Calculated properties

## F⁻-induced Ge–Si bond scission in the SiGe model cluster Ge(OH)2F-SiH3 in water, 1 M etchant, 3 more waters treated explicitly, associative channel
PBE0-D3(BJ)/SMD//B3LYP-D4 results
remark: this method missed its lab check
relative Gibbs energy of the pre-reactive complex (25 °C, separated reactants as zero): 18.4 kJ/mol
Gibbs free energy of the first intermediate (adduct) relative to the separated reactants at 25 °C: 9.6 kJ/mol
ΔG(isolated reactants → transition state 2) for cleavage of the Ge–Si bond at 25 °C: 151.4 kJ/mol
relative free energy of the bond-cleaved second intermediate bearing a new group on its center (25 °C, sum of isolated reactants set to zero): 143.1 kJ/mol
G_rel of the product complex (25 °C, reference: infinitely separated reactants): -6.5 kJ/mol

## SrCu2Si2 (I4/mmm), r2SCAN structure
LAK + Boltzmann transport with a constant mean free path results
remark: the same calculation in r2SCAN missed its lab check
weak-field ordinary Hall coefficient at 295 K with the magnetic field along the a axis: 0.577 ×10⁻¹⁰ m³/C
295 K low-field ordinary Hall coefficient (B along c, electrons negative, holes positive): -0.141 ×10⁻¹⁰ m³/C
low-field ordinary Hall constant at 295 K, averaged over field directions (positive if hole-like): 0.338 ×10⁻¹⁰ m³/C